Simulation summary

With HSE, we obtain for Cu_Pd in PdIr9W2 (#123) (1 in 4) a substitution energy of -0.1 eV.

Calculations on a neutral Bi interstitial in La4BiAsSe2 (P2/m) (32-atom cell, from the pure elements) with HSE (remark: doubtful: it includes the strain energy of another functional's geometry) yield a formation energy of 3.0 eV.

With optPBE-vdW, we obtain for Ge_i^{0} in NbCoGe2 (#129) (32-atom cell, from the pure elements) (remark: doubtful: it includes the strain energy of another functional's geometry) a formation energy of 5.3 eV.

Calculations on V2OH2F2 (C2/c) with HISS yield a volume of 11 Å³ per atom.

With GGA-PBEsol, we obtain for Y_Ca in CaLiCl3 (#161) (1 in 6) a net spin moment of the cell of 1 μB and a largest spin moment on one atom of 0.427 μB.

With PET-OMat-S (machine-learned potential), we obtain for Co2Ge3Sn (Aem2) a shear modulus (Hill average) of 49.73 GPa, a Young's modulus (Hill average) of 130.3 GPa, a highest zone-centre vibration of the computed cell of 237.6 cm⁻¹, a Poisson's ratio (Hill average) of 0.310, a longitudinal speed of sound in a polycrystal of 4.766 km/s and a transverse speed of sound in a polycrystal of 2.500 km/s.

Calculations on Hf_Ta in TaYGe (#139) (1 in 10) with r²SCAN-L yield a density of states within about 0.4 eV of the Fermi level of 0.873 states/eV per atom.

Calculations on O_i^{0} in InHg2AgS4 (#121) (32-atom cell) with HISS+SOC yield a calculated widest gap near the Fermi level of 1.474 eV and a calculated gap between filled and empty levels of 1.474 eV.

With r²SCAN, we obtain for V_Zn^{0} in ZnNi6Ti (#123) (32-atom cell) a mean outward shift of the defect site's first shell of neighbours of -0.048 Å and a largest shift of a host atom of 0.052 Å.

With GGA-PBEsol, we obtain for the (0 0 1) face of scandium digermanide (#63) (5.7 Å film) a work function of 4.1 eV.

With GGA-PBEsol, we obtain for LaCu2InO4 (P-3m1) (remark: without LO-TO splitting) a highest zone-center phonon of 703 cm⁻¹.

With r²SCAN, we obtain for SbVO4 (#60) (remark: doubtful: two programs disagree under PBEsol) a hole mass (harmonic mean over directions) of 1.075 m_e.

Calculations on V_Zn^{0} in ZnSnSeTe (#8) (36-atom cell) with rVV10 yield a density of states within about 0.4 eV of the Fermi level of 0.088 states/eV per atom.

Calculations on a neutral Si vacancy (site 3 of 5) in Ge10Si5C (P1) (32-atom cell, from the pure elements) with HSE (remark: doubtful: it includes the strain energy of another functional's geometry) yield a formation energy of 2.7 eV.

With rVV10, we obtain for a sheet of ordered InSe0.75S0.25 (#10) (1 layer) a calculated band gap of 1.4 eV.

Calculations on SnNi7 (#225) with r²SCAN yield a density of states within about 0.4 eV of the Fermi level of 0.964 states/eV per atom, a spin polarisation near the Fermi level of -62.73 % and a largest spin moment on one atom of 0.891 μB.

Calculations on CuZnGa2In2O8 (#6) with SCAN yield a magnetic moment of 0.1 μB per atom.

With GGA-PBEsol, we obtain for Re_In in pyrochlore indium pyrosilicate (1 in 8) a substitution energy of 3.4 eV.

With WC, we obtain for the (1 0 0) face of Pt4Sr2Si3 (#119) (6.2 Å film) a density of states within about 0.2 eV of the Fermi level of 0.620 states/eV per atom.

With GGA-PBEsol, we obtain for Cu2Mg2Sr3As4 (#164) an elastic constant C13 of 28.85 GPa, an elastic constant C33 of 89.85 GPa, an elastic constant C44 of 40.96 GPa and a Poisson's ratio (Hill average) of 0.210.

With r²SCAN, we obtain for the (100) surface of BaMgGa3 (I-4m2) (13.5 Å film) a work function of 3.4 eV.

With DFT-LDA, we obtain for Ti2NbTe6 (C2/m) a density of states within about 0.4 eV of the Fermi level of 0.620 states/eV per atom.

Calculations on the (0 0 1) face of rock-salt chromium(III) nitride (6.1 Å film) with HSE12 (remark: not the ground state; doubtful: this k-mesh is coarse for a metal) yield a work function of 4.8 eV.

Calculations on Cd_Ag in phi-In2Ag (25% Cd) with r²SCAN yield a density of states within about 0.4 eV of the Fermi level of 0.364 states/eV per atom.

With HSE, we obtain for V_Pd^{0} (next to 4 Co and 8 Pd) in Pd6CoMn (#123) (32-atom cell, from the pure elements) (remark: doubtful: it includes the strain energy of another functional's geometry) a formation energy of 1.4 eV.

With rev-vdW-DF2, we obtain for In4AgZr5 (#123) a density of states within about 0.2 eV of the Fermi level of 0.666 states/eV per atom.

With DFT-LDA, we obtain for S_Te^{0} (next to 3 W) in VWS3Te (#156) (36-atom cell) a density of states within about 0.4 eV of the Fermi level of 0.381 states/eV per atom, a spin polarisation near the Fermi level of -18.44 %, a net spin moment of the cell of 4.209 μB and a largest spin moment on one atom of 0.641 μB.

Calculations on Bi_Zr^{0} in BiPd6Zr (#123) (32-atom cell, from the pure elements) with PET-MAD-S 1.6 (machine-learned potential) yield a formation energy of 2.6 eV.

Calculations on the (1 0 0) face of Ni2PtMo (#139) (7.5 Å film) with GGA-PBEsol yield a surface energy of 2.7 J/m².

With r²SCAN+SOC, we obtain for the (0 0 1) face of Al2IrSc (#63) (7.0 Å film) a surface energy of 1.7 J/m².

With r²SCAN, we obtain for the (1 0 1) face of CrNb4Si3 (#140) (4.4 Å film) a surface energy of 2.3 J/m².

Calculations on the (10-10) face of Sn2In3RhSc3 (#189) (12.7 Å film) with HSE yield a work function of 3.8 eV.